Simulation summary

According to harmonic transition-state theory on optB88-vdW//rev-vdW-DF2, *SiHBr → *SiH + *Br over Mo(111) (remark: the same calculation in rev-vdW-DF2 missed its lab check on barriers; no saddle, as the path falls straight to the products; a reactant or product has no intact minimum; further bonds break past the saddle) has a log10 of the backward rate constant in s⁻¹ (300 °C, per site at unit coverages) of -6.0.
At the rev-vdW-DF2//r2SCAN+rVV10 level, the reaction [C5H13O2Si]* + Ru(dmbd)(CO)3 → [C5H13O2Si]Ru(dmbd)(CO)2* + CO (Ru(dmbd)(CO)3 = tricarbonyl(2,3-dimethylbutadiene)ruthenium) at a full inhibitor layer of trimethoxy(propyl)silane (bound by Si(nPr)(OMe)3 + H* → SiC5H13O2* + CH4O; 2.8 per nm²) on a-SiO2 with a surface OH coverage of 4.1 per nm² (1.45 nm² cell) (remark: not checked against measurements; one patch of a glass that a learned potential made; the slab has a lower form) shows a transition-state energy (relative to the separated reactants) of 1.49 eV, an activation barrier (from the adsorbed state) of 2.04 eV, a reaction energy (from the separated reactants to the adsorbed products) of 1.45 eV and a reaction energy (from the separated reactants to the separated products) of 1.54 eV.
At the one-shot HSE06 on r2SCAN+rVV10 orbitals and geometries level, a c-ZrO2 (111) slab in vacuum (Fm-3m, 5 cation layers) (in-plane lattice relaxed, with areas as cut, bare, held to its symmetry) (remark: not checked against measurements; keeps its phase only while its symmetry is held; the k-mesh can miss a band edge) shows an ionisation energy (mean of both faces) of 8.15 eV, an electron affinity (mean of both faces) of 2.83 eV and a calculated band gap (counting any surface states) of 5.32 eV.
According to harmonic transition-state theory on rev-vdW-DF2, the dissociation of adsorbed CH3CH(CH3)NC(CH2)NCH(CH3)CH3 into adsorbed CH3CH(CH3)NC(CH2)NC(CH3)CH3 and H on the Ni/Si-terminated NiSi(111) surface (remark: this method missed its lab check on barriers; the barrier may be too low, as DFT didn't follow the whole path) has a log10 of the forward rate constant in s⁻¹ (200 °C) of 1.5, a log10 of the forward rate constant in s⁻¹ (300 °C) of 3.4, a log10 of the forward rate constant in s⁻¹ (400 °C) of 4.7 and a log10 of the backward rate constant in s⁻¹ (300 °C, per site at unit coverages) of 3.0.
According to DD-PBE0, a single F-for-O substitution in an amorphous oxide with cation composition In:Ga:Zn = 10:1:1 (at an O site originally bonded to Ga at 1.84 Å, In at 2.04 Å, In at 2.14 Å) (remark: a learned potential made the glass; not checked against measurements; one site in one model) has a reaction energy of filling the O vacancy (negative if favourable) (from ½F2, charge 0 when empty and +1 when filled, Fermi level at the conduction band minimum) of -3.71 eV and a reaction energy of filling the O vacancy (negative if favourable) (from ½F2, charge +2 when empty and +1 when filled, Fermi level at the conduction band minimum) of -4.21 eV.
According to DFT (r2SCAN), La on Ga's site next to a vacancy of Ga in wurtzite GaN in P63mc (in the lowest form on its migration path) (remark: a rival form or path lies close; not checked against measurements) has a lowest principal value of the elastic dipole (positive if it expands the crystal) (charge -3, Fermi level at the valence band top) of 3.8 eV, a middle principal value of the elastic dipole (positive if it expands the crystal) (charge -3, Fermi level at the valence band top) of 26.9 eV and a highest principal value of the elastic dipole (positive if it expands the crystal) (charge -3, Fermi level at the valence band top) of 30.9 eV.
At the ωB97M-V//ωB97X-D3(BJ) level, the gas-phase fragmentation of the loose ion–neutral complex CH2FBr⁻ to Br⁻ + CH2F (remark: not checked against measurements) shows a dissociation energy at 0 K of 0.30 eV.
At the B3LYP-D4/C-PCM level, the second intermediate in the aqueous cleavage of the Ti-N bond of Ti(OH)3-NHTi(OH)3 (a cluster model of the oxidised surface of a nitride of Ti) by oxalic acid (3 further explicit waters, etchant at 1 mol/L, a path on which the metal first binds the new group; at this point: with the bond whole and a new group other than water on the metal) shows a Ti-N distance (bond to the leaving group) of 2.137 Å.